Simulation summary

1. La<sub>3</sub>AuGa<sub>2</sub> (space group P4/mmm, No. 123), (110) surface, 7.9 Å film: DFT (PBEsol) surface formation energy 0.93 J m-2
2. BaTaRhO6 (space group P312), (11-20) surface, 7.9 Å film: DFT (PBEsol) surface formation energy 0.63 J m-2
3. Ga3B2P3Sb2 (space group R3m), (11-20) surface, 7.5 Å film: DFT (PBEsol) surface formation energy 0.50 J m-2
4. Rh<sub>3</sub>Pt (space group P6<sub>3</sub>/mmc, No. 194), (0001) surface, 8.8 Å film: WC (remark: doubtful: it includes the strain energy of another functional's geometry) surface formation energy 2.13 J m-2
5. Ag<sub>2</sub>Ga<sub>2</sub>SSe<sub>3</sub> (space group C2, No. 5), (100) surface, 10.9 Å film: HISS (remark: doubtful: it includes the strain energy of another functional's geometry) surface formation energy 0.66 J m-2
6. CsZnAs (space group P-6m2, No. 187), (11-20) surface, 4.2 Å film: DFT (r2SCAN) surface formation energy 0.30 J m-2
7. NiCu<sub>2</sub>Al (space group I4/mmm, No. 139), (100) surface, 5.3 Å film: PET-OMAD-S (machine-learned potential) surface formation energy 2.05 J m-2
8. BaLaPd2Ga2 (space group P-3m1), (11-20) surface, 6.8 Å film: BEEF-vdW (remark: doubtful: it includes the strain energy of another functional's geometry) surface formation energy 0.80 J m-2
9. Rb2CdO2 (space group Pbcn), (001) surface, 9.4 Å film: SG4 (remark: doubtful: it includes the strain energy of another functional's geometry) surface formation energy 0.33 J m-2
10. NpOSe (space group P4/nmm, No. 129), (100) surface, 5.7 Å film: SOGGA (remark: doubtful: it includes the strain energy of another functional's geometry) surface formation energy 1.25 J m-2
11. La<sub>2</sub>AsTe (space group P4/mmm, No. 123), (110) surface, 15.6 Å film: vdW-DF2 (remark: doubtful: it includes the strain energy of another functional's geometry) surface formation energy 0.45 J m-2
12. In<sub>2</sub>Ga<sub>3</sub>P<sub>4</sub>As (space group Cm, No. 8), (010) surface, 4.0 Å film: DFT (r2SCAN) surface formation energy 0.59 J m-2